First-principles data

With PBEsol (partly with r2SCAN force constants) + T-matrix and Boltzmann transport, we obtain for S on O's site in MgO (Fm-3m) (neutral) (remark: the same calculation in r2SCAN missed its lab check) a n_defect for a 10% reduction in κL at 300 K of 3.2e+19 per cm³ and a n_defect for a 50% reduction in κL at 300 K of 6.4e+20 per cm³.
Calculations on Si_i in C (Fd-3m, #227) (neutral defect with 2 unpaired electrons) with PBEsol (partly with r2SCAN force constants) + T-matrix and Boltzmann transport (remark: the same calculation in r2SCAN missed its lab check; leaves out scattering by the defect's spin or reorientation; from a small supercell, whose images affect the defect strongly) yield a n_defect for a 10% reduction in κL at 300 K of 1.3e+18 per cm³ and a n_defect for a 50% reduction in κL at 300 K of 1.9e+19 per cm³.
Calculations on Sb_As in c-AsB (neutral charge state) with HSE06 (partly with r2SCAN force constants) + T-matrix and Boltzmann transport (remark: the same calculation in r2SCAN missed its lab check) yield a n_defect for a 10% reduction in κL at 300 K of 8.6e+17 per cm³ and a n_defect for a 50% reduction in κL at 300 K of 9.5e+18 per cm³.
With HSE06 (partly with r2SCAN force constants) + T-matrix and Boltzmann transport, we obtain for Mn_Al in AlN (q = -1, 5 unpaired e⁻, directional avg., excl. free-carrier scattering) (remark: the same calculation in r2SCAN missed its lab check on dopants that give free carriers; the defect's scattering is probably a little low; leaves out scattering by the defect's spin or reorientation) a n_defect for a 10% reduction in κL at 300 K of 5.6e+18 per cm³ and a n_defect for a 50% reduction in κL at 300 K of 1e+20 per cm³.
Calculations on In_Ga in GaN (defect charge q = 0, orientation-averaged) with r2SCAN + T-matrix and Boltzmann transport (remark: this method missed its lab check) yield a n_defect for a 10% reduction in κL at 300 K of 1.2e+19 per cm³ and a n_defect for a 50% reduction in κL at 300 K of 1.9e+20 per cm³.
With r2SCAN + T-matrix and Boltzmann transport, we obtain for Mg_B in zinc-blende BP (q = -1, without phonon-carrier scattering) (remark: this method missed its lab check on dopants that give free carriers) a n_defect for a 10% reduction in κL at 300 K of 1.8e+18 per cm³ and a n_defect for a 50% reduction in κL at 300 K of 3.8e+19 per cm³.
Calculations on Si_Sb in GaSb (q = -1, without phonon-carrier scattering) with r2SCAN + T-matrix and Boltzmann transport (remark: this method missed its lab check on dopants that give free carriers; the defect's scattering is probably a little low) yield a n_defect for a 10% reduction in κL at 300 K of 2.7e+19 per cm³ and a n_defect for a 50% reduction in κL at 300 K of 3.4e+20 per cm³.
With r2SCAN + T-matrix and Boltzmann transport, we obtain for the O vacancy in m-HfO2 (three-coordinate oxygen site, charge state +2, without electron-phonon scattering, orientationally averaged) (remark: this method missed its lab check on dopants that give free carriers; the defect's scattering is probably a little low; the host's anharmonic force constants fit less well than usual; a lower structure may have been missed; this charge state may not be the stable one) a n_defect for a 10% reduction in κL at 300 K of 4.7e+19 per cm³ and a n_defect for a 50% reduction in κL at 300 K of 7.4e+20 per cm³.
Calculations on Si_O in corundum (Al2O3) (defect charge +4, off-center Si resembling an interstitial next to a vacancy, scattering by free carriers excluded, mean over crystal directions) with PBEsol (partly with r2SCAN force constants) + T-matrix and Boltzmann transport (remark: the same calculation in r2SCAN missed its lab check on dopants that give free carriers; the defect's scattering is probably a little low) yield a n_defect for a 10% reduction in κL at 300 K of 1.5e+19 per cm³ and a n_defect for a 50% reduction in κL at 300 K of 2.2e+20 per cm³.
Calculations on Er at the In position in ZnInGaO₄ (R3m) (ordered model, neutral, averaged over directions) with PBEsol (partly with r2SCAN force constants) + T-matrix and Boltzmann transport (remark: the same calculation in r2SCAN missed its lab check; the real, disordered material conducts heat much less well) yield a n_defect for a 10% reduction in κL at 300 K of 1.1e+20 per cm³.
With r2SCAN + T-matrix and Boltzmann transport, we obtain for Ca_C in 4H-CSi (4H polytype, hexagonal (h) C site, charge -1, 1 unpaired electron, Ca relaxed off the site, no free-carrier scattering, averaged over directions) (remark: this method missed its lab check on dopants that give free carriers; the defect's scattering is probably a little low; leaves out scattering by the defect's spin or reorientation; rough, as an atom is too loosely held to be harmonic; its structure depends on the supercell's size) a n_defect for a 10% reduction in κL at 300 K of 2.6e+18 per cm³ and a n_defect for a 50% reduction in κL at 300 K of 3.7e+19 per cm³.
Calculations on B_i in AsGa (q = +1, without phonon-carrier scattering) with HSE06 (partly with r2SCAN force constants) + T-matrix and Boltzmann transport (remark: the same calculation in r2SCAN missed its lab check on dopants that give free carriers; the defect's scattering is probably a little low; from a small supercell, whose images affect the defect strongly) yield a n_defect for a 10% reduction in κL at 300 K of 6.5e+18 per cm³ and a n_defect for a 50% reduction in κL at 300 K of 1.1e+20 per cm³.
Calculations on N_O in β-Ga2O3 (3-coordinated O site next to two Ga_tet, net charge -1, free-carrier scattering not included, orientational average) with HSE06 (partly with r2SCAN force constants) + T-matrix and Boltzmann transport (remark: the same calculation in r2SCAN missed its lab check on dopants that give free carriers; the defect's scattering is probably a little low) yield a n_defect for a 10% reduction in κL at 300 K of 3.8e+20 per cm³.
Calculations on B_i in AlAs (q = +1, without phonon-carrier scattering) with PBEsol (partly with r2SCAN force constants) + T-matrix and Boltzmann transport (remark: the same calculation in r2SCAN missed its lab check on dopants that give free carriers; the defect's scattering is probably a little low; from a small supercell, whose images affect the defect strongly; rough, as a distortion around the defect is nearly unstable; rough, as it relaxed to another structure than r2SCAN's; that move may be an artifact of one k-point) yield a n_defect for a 10% reduction in κL at 300 K of 2.6e+18 per cm³ and a n_defect for a 50% reduction in κL at 300 K of 5e+19 per cm³.
With r2SCAN + T-matrix and Boltzmann transport, we obtain for W_i in Si (neutral charge state) (remark: this method missed its lab check) a n_defect for a 10% reduction in κL at 300 K of 1.7e+18 per cm³ and a n_defect for a 50% reduction in κL at 300 K of 2.7e+19 per cm³.
With PBEsol (partly with r2SCAN force constants) + T-matrix and Boltzmann transport, we obtain for Sb on In's site in zinc-blende InAs (F-43m) (charge +2, no free-carrier scattering) (remark: the same calculation in r2SCAN missed its lab check on dopants that give free carriers; the defect's scattering is probably a little low; the host's gap nearly or wholly closes in this functional) a n_defect for a 10% reduction in κL at 300 K of 3.3e+19 per cm³ and a n_defect for a 50% reduction in κL at 300 K of 9.1e+20 per cm³.